Q: What does scalar-relativistic r²SCAN give for a pair of neutral H and C atoms in vacuum (lowest state found, classical two-body scattering using the repulsive portion of V(R), COM collision energy) (remark: not checked against measurements)?
A: The momentum-transfer cross section (at 100 eV) is 0.373 Å², the momentum-transfer cross section (at 300 eV) is 0.128 Å² and the momentum-transfer cross section (at 1000 eV) is 0.0279 Å².

Task: estimate the scalar-relativistic r²SCAN result for a pair of neutral V and Bi atoms in vacuum (lowest state found, classical two-body scattering using the repulsive portion of V(R), COM collision energy) (remark: not checked against measurements).
Answer: momentum-transfer cross section (at 100 eV) 5.02 Å², momentum-transfer cross section (at 300 eV) 3.09 Å², momentum-transfer cross section (at 1000 eV) 1.66 Å² and momentum-transfer cross section (at 3000 eV) 0.890 Å²

Q: What does scalar-relativistic MP2 give for a pair of neutral Se and Ru atoms in vacuum (lowest state found, classical two-body scattering using the repulsive portion of V(R), COM collision energy) (remark: not checked against measurements; far from CCSD(T), as second order isn't enough)?
A: The momentum-transfer cross section (at 100 eV) is 4.40 Å², the momentum-transfer cross section (at 300 eV) is 2.88 Å², the momentum-transfer cross section (at 1000 eV) is 1.56 Å² and the momentum-transfer cross section (at 3000 eV) is 0.829 Å².

Task: estimate the scalar-relativistic MP2 result for a pair of neutral Ni and Pd atoms in vacuum (lowest state found, classical two-body scattering using the repulsive portion of V(R), COM collision energy) (remark: not checked against measurements).
Answer: momentum-transfer cross section (at 100 eV) 3.93 Å², momentum-transfer cross section (at 300 eV) 2.51 Å², momentum-transfer cross section (at 1000 eV) 1.40 Å² and momentum-transfer cross section (at 3000 eV) 0.769 Å²

Q: What does scalar-relativistic r²SCAN give for a pair of neutral Fe and Rh atoms in vacuum (lowest state found, classical two-body scattering using the repulsive portion of V(R), COM collision energy) (remark: not checked against measurements)?
A: The momentum-transfer cross section (at 100 eV) is 3.68 Å², the momentum-transfer cross section (at 300 eV) is 2.39 Å², the momentum-transfer cross section (at 1000 eV) is 1.37 Å² and the momentum-transfer cross section (at 3000 eV) is 0.737 Å².

Q: What does scalar-relativistic CCSD(T) give for a pair of neutral Ga and Sb atoms in vacuum (lowest state found, classical two-body scattering using the repulsive portion of V(R), COM collision energy) (remark: not checked against measurements)?
A: The momentum-transfer cross section (at 100 eV) is 4.46 Å² and the momentum-transfer cross section (at 300 eV) is 2.89 Å².

Task: estimate the scalar-relativistic LDA result for a pair of neutral Rb and Sn atoms in vacuum (lowest state found, classical two-body scattering using the repulsive portion of V(R), COM collision energy) (remark: not checked against measurements).
Answer: momentum-transfer cross section (at 100 eV) 5.29 Å², momentum-transfer cross section (at 300 eV) 3.25 Å², momentum-transfer cross section (at 1000 eV) 1.80 Å² and momentum-transfer cross section (at 3000 eV) 0.946 Å²

Q: What does scalar-relativistic MP2 give for a pair of neutral Be and W atoms in vacuum (lowest state found, classical two-body scattering using the repulsive portion of V(R), COM collision energy) (remark: not checked against measurements)?
A: The momentum-transfer cross section (at 100 eV) is 2.34 Å², the momentum-transfer cross section (at 300 eV) is 1.32 Å², the momentum-transfer cross section (at 1000 eV) is 0.619 Å² and the momentum-transfer cross section (at 3000 eV) is 0.273 Å².

Task: estimate the scalar-relativistic r²SCAN result for an isolated pair of neutral P and Ir atoms (lowest electronic state found, classical scattering by the repulsive part of the potential, by centre-of-mass energy) (remark: not checked against measurements).
Answer: momentum-transfer cross section (at 100 eV) 3.90 Å², momentum-transfer cross section (at 300 eV) 2.50 Å², momentum-transfer cross section (at 1000 eV) 1.33 Å² and momentum-transfer cross section (at 3000 eV) 0.681 Å²

Q: What does scalar-relativistic Hartree-Fock give for a pair of neutral Fe and Br atoms in vacuum (lowest state found, classical two-body scattering using the repulsive portion of V(R), COM collision energy) (remark: not checked against measurements)?
A: The momentum-transfer cross section (at 100 eV) is 3.89 Å², the momentum-transfer cross section (at 300 eV) is 2.39 Å², the momentum-transfer cross section (at 1000 eV) is 1.27 Å² and the momentum-transfer cross section (at 3000 eV) is 0.635 Å².

Task: estimate the scalar-relativistic LDA result for an isolated pair of neutral Ga and Ba atoms (lowest electronic state found, classical scattering by the repulsive part of the potential, by centre-of-mass energy) (remark: not checked against measurements).
Answer: momentum-transfer cross section (at 100 eV) 4.87 Å², momentum-transfer cross section (at 300 eV) 2.99 Å², momentum-transfer cross section (at 1000 eV) 1.67 Å² and momentum-transfer cross section (at 3000 eV) 0.878 Å²

Q: What does scalar-relativistic LDA give for a pair of neutral Ar and Cr atoms in vacuum (lowest state found, classical two-body scattering using the repulsive portion of V(R), COM collision energy) (remark: not checked against measurements)?
A: The momentum-transfer cross section (at 100 eV) is 3.22 Å², the momentum-transfer cross section (at 300 eV) is 1.86 Å², the momentum-transfer cross section (at 1000 eV) is 0.937 Å² and the momentum-transfer cross section (at 3000 eV) is 0.434 Å².

Task: estimate the scalar-relativistic ωB97M-V result for a pair of neutral H and Ru atoms in vacuum (lowest state found, classical two-body scattering using the repulsive portion of V(R), COM collision energy) (remark: not checked against measurements).
Answer: momentum-transfer cross section (at 100 eV) 1.04 Å², momentum-transfer cross section (at 300 eV) 0.511 Å², momentum-transfer cross section (at 1000 eV) 0.179 Å² and momentum-transfer cross section (at 3000 eV) 0.0566 Å²

Task: estimate the scalar-relativistic PBE0 result for an isolated pair of neutral He and B atoms (lowest electronic state found, classical scattering by the repulsive part of the potential, by centre-of-mass energy) (remark: not checked against measurements).
Answer: momentum-transfer cross section (at 100 eV) 0.569 Å², momentum-transfer cross section (at 300 eV) 0.222 Å² and momentum-transfer cross section (at 1000 eV) 0.0548 Å²

Task: estimate the scalar-relativistic ωB97M-V result for a pair of neutral O and Cr atoms in vacuum (lowest state found, classical two-body scattering using the repulsive portion of V(R), COM collision energy) (remark: not checked against measurements).
Answer: momentum-transfer cross section (at 100 eV) 1.95 Å², momentum-transfer cross section (at 300 eV) 1.17 Å², momentum-transfer cross section (at 1000 eV) 0.580 Å² and momentum-transfer cross section (at 3000 eV) 0.242 Å²

Q: What does scalar-relativistic CCSD(T) give for a pair of neutral Y and Xe atoms in vacuum (lowest state found, classical two-body scattering using the repulsive portion of V(R), COM collision energy) (remark: not checked against measurements; less sure, as one determinant describes the pair poorly)?
A: The momentum-transfer cross section (at 100 eV) is 6.14 Å², the momentum-transfer cross section (at 300 eV) is 3.66 Å², the momentum-transfer cross section (at 1000 eV) is 1.93 Å² and the momentum-transfer cross section (at 3000 eV) is 1.02 Å².